formula  case  method  remark  solute segregation energy to the lowest-energy site from a substitutional site in bulk Ru (negative if bound) [eV]
F at the (11-21)[1-100] symmetric tilt grain boundary in hcp Ru  one solute atom per 0.84 nm²  r2SCAN  this method missed its lab check  -1.14